Calculations on monoclinic GaAl2N3(100) (C2/m) (18.5 Å film) with optB88-vdW yield an electron affinity of 3.15 eV.
With HSE06, we obtain for tetragonal NaMg2AlS4(100) (I-42m) (12.0 Å film) an electron affinity of 3.56 eV.
With HSE06, we obtain for orthorhombic BaMgY2O5(100) (Immm) (3.8 Å film) an electron affinity of 1.36 eV.
With r²SCAN, we obtain for the (100) surface of CsAlH2 (Cmcm) (5.9 Å film) an electron affinity of 0.86 eV.
Calculations on a sheet of Sb4S2SeTe3 (Cm) (2 layers) with HSE06+D3(BJ) (remark: doubtful) yield an electron affinity of 5.79 eV.
With r2SCAN+rVV10, we obtain for monoclinic Sn5S6(010) (C2/m) (16.9 Å film) an electron affinity of 4.65 eV.
With HSE12, we obtain for a (11-20) film of BaNiF6 (about 11 Å thick) an electron affinity of 6.71 eV.
Calculations on the (11-20) surface of CdHg3Te4 (R3m) (9.2 Å film) with LDA (remark: doubtful: the cells may differ in a second way, such as a distortion that only some of them made, so their differences needn't come from the stated change) yield an electron affinity of 4.17 eV.
With r²SCAN, we obtain for monoclinic Bi2Si2O7(110) (C2/m) (5.6 Å film) an electron affinity of 3.46 eV.
Calculations on orthorhombic Al2NP(110) (Pmc21) (12.0 Å film) with HISS yield an electron affinity of 3.25 eV.
With r²SCAN, we obtain for a free-standing 2D crystal of AgCoCl3 an electron affinity of 5.10 eV.
Calculations on monoclinic CaMnF6(010) (C2/m) (8.6 Å film) with HSE06 yield an electron affinity of 5.94 eV.
With HISS+SOC, we obtain for a (100)-oriented film of ordered Hg0.5Zn0.5S (about 10 Å thick (on the ordered crystal's own axes), with Se for the outermost S) an electron affinity of 3.98 eV.
Calculations on a sheet of Hf3Zr2S4Se6 with TASK yield an electron affinity of 4.73 eV.
With MS2, we obtain for a free-standing 2D crystal of rhombohedral As2Te3 (3 layers) an electron affinity of 4.36 eV.
Calculations on orthorhombic MgZn2SSe2(100) (Imm2) (9.9 Å film) with N12 yield an electron affinity of 3.34 eV.
With HSE06, we obtain for monoclinic Fe5O8(100) (C2/m) (14.3 Å film) (remark: doubtful: the run may have ended in a false, metastable or unconverged electronic or spin state) an electron affinity of 3.40 eV.
With optB88-vdW, we obtain for the (010) surface of K2PbSSe (P21/m) (6.5 Å film) an electron affinity of 1.44 eV.
With HSE06, we obtain for the (010) surface of ScAgTe2O8 (Cmmm) (3.6 Å film) an electron affinity of 5.13 eV.
Calculations on tetragonal HgGa2Po4(101) (I-42m) (11.0 Å film) with r²SCAN yield an electron affinity of 4.15 eV.
In experiments on Te (P3121), the electron affinity is 4.6 eV. Calculations on orthorhombic Te(010) (P212121) (4.2 Å film) with GGA-PBEsol yield an electron affinity of 4.37 eV.
With GGA-PBEsol, we obtain for the (110) surface of Ag4SbSe4 (C2/m) (7.4 Å film) an electron affinity of 5.29 eV.
Calculations on trigonal RbFeO6I(11-20) (P312) (10.1 Å film) with rMS-RPBEl yield an electron affinity of 5.76 eV.
With LDA, we obtain for cubic Mg2Si(111) (14.6 Å film) an electron affinity of 3.09 eV.